DFT results

Ca2Os2Ge2C in C2/m, no. 12 was studied in r²SCAN, where its calcium 3d density of states at the Fermi energy per eV per calcium atom equals 0.23, its osmium 5d density of states at the Fermi energy per eV per osmium atom equals 0.52, its germanium 4s density of states at the Fermi energy per eV per germanium atom equals 0.038, its germanium 4p density of states at the Fermi energy per eV per germanium atom equals 0.19 and its carbon 2p density of states at the Fermi energy per eV per carbon atom equals 0.12.

Within r2SCAN+rVV10, V3Te4Se2 in C2/m, no. 12 is found to have a vanadium 3d density of states at the Fermi energy per eV per vanadium atom of 0.52, a tellurium 5s density of states at the Fermi energy per eV per tellurium atom of 0.010, a tellurium 5p density of states at the Fermi energy per eV per tellurium atom of 0.30 and a selenium 4p density of states at the Fermi energy per eV per selenium atom of 0.11.

the Sc-Ag-Al compound Sc2AgAl2 in C2/m, no. 12 was studied in r²SCAN, where its scandium 3d density of states at the Fermi energy per eV per scandium atom equals 1.04, its silver 4d density of states at the Fermi energy per eV per silver atom equals 0.071 and its aluminum 3p density of states at the Fermi energy per eV per aluminum atom equals 0.26.

Within r²SCAN, SrMgCo2Ge2 in P-3m1 is found to have a strontium 4d density of states at the Fermi energy per eV per strontium atom of 0.31, a cobalt 3d density of states at the Fermi energy per eV per cobalt atom of 0.87, a germanium 4s density of states at the Fermi energy per eV per germanium atom of 0.025 and a germanium 4p density of states at the Fermi energy per eV per germanium atom of 0.32.

YAuGa3 in I-4m2 was studied in r²SCAN, where its yttrium 4d density of states at the Fermi energy per eV per yttrium atom equals 0.36, its gold 5d density of states at the Fermi energy per eV per gold atom equals 0.057, its gallium 4s density of states at the Fermi energy per eV per gallium atom equals 0.015 and its gallium 4p density of states at the Fermi energy per eV per gallium atom equals 0.12.

the Sr-In-Ga compound Sr6In5Ga in Cmmm, no. 65 was studied in r²SCAN, where its strontium 4d density of states at the Fermi energy per eV per strontium atom equals 0.37, its indium 5s density of states at the Fermi energy per eV per indium atom equals 0.048, its indium 5p density of states at the Fermi energy per eV per indium atom equals 0.54, its gallium 4s density of states at the Fermi energy per eV per gallium atom equals 0.045 and its gallium 4p density of states at the Fermi energy per eV per gallium atom equals 0.67.

the Ba-Pd-Au compound Ba3Pd8Au in R3m, no. 160 was studied in r²SCAN, where its barium 5d density of states at the Fermi energy per eV per barium atom equals 0.24, its palladium 4d density of states at the Fermi energy per eV per palladium atom equals 0.69 and its gold 5d density of states at the Fermi energy per eV per gold atom equals 0.065.

Within r²SCAN, the Ca-Mg-Ag compound CaMg9Ag2 in I4_1/amd, no. 141 is found to have a calcium 3d density of states at the Fermi energy per eV per calcium atom of 0.95 and a silver 4d density of states at the Fermi energy per eV per silver atom of 0.024.